Simulation summary

At the SevenNet-l3i5 (machine-learned potential) level, CdCuO₂ (space group P4/mmm, #123) shows a compression modulus of 132 GPa.
According to PBE+D3(BJ), CsIF2 (space group R-3m) has a computed VBM–CBM gap of 2.40 eV.
At the r2SCAN level, CaCO₃ (calcium carbonate) (space group Pnma, #62) ((001) biaxial strain, ε∥ = +1.6%, ε⊥ = 0) (remark: doubtful) shows a reciprocal of the direction-averaged inverse hole effective mass of 2.939 m₀.
According to PBE, HoNi₂Ge (space group Pnma, #62) has a volume per atom of 15.8 Å3/atom.
According to PBE+D3(BJ), Ga₂S₃ (gallium(III) sulfide) (space group R-3c, #167) (lattice parameters set to In₂S₃ values) has a computed VBM–CBM gap of 0.00 eV. In experiments on unstrained Ga2S3 (Cc), the band gap is 3.2 eV.
According to PBE, Ti₅Nb₂N₇ (space group C2/m, #12) (biaxially strained by +1.5% in the (010) plane) has a volume per atom of 10.1 Å3/atom.
At the r2SCAN+rVV10 level, MgLi (space group R-3m) (remark: doubtful: it includes the strain energy of another functional's geometry) shows a ΔEf of -0.03 eV per atom.
At the MEAM (force field) level, Fe₂CoNi (space group P4/mmm, #123) ((001) biaxial strain, ε∥ = +1%, ε⊥ = 0) shows a strain energy of 2.902 meV/atom and an average in-plane normal stress (+ tensile, − compressive) of 3.956 GPa.
According to SevenNet-l3i5 (machine-learned potential), Hf3ZrN2 (space group Amm2) (-1.5% biaxial strain in the (100) plane) has a volume per atom of 15.5 Å3/atom.
According to PW91, ScBN₂ (space group P4/mmm, #123) has a mean Fermi velocity ⟨vF⟩ of 4.536 10⁵ m/s.
According to HSE06@PBE, InAl₃N₄ (space group P3m1, #156) has a computed minimum direct energy gap of 2.463 eV.
At the PBEsol level, PtAu (space group R-3m, #166) (biaxially strained by +1.6% in the (0001) plane) shows a lattice strain Δd/d0 of the (0001) planes of -1.804 %.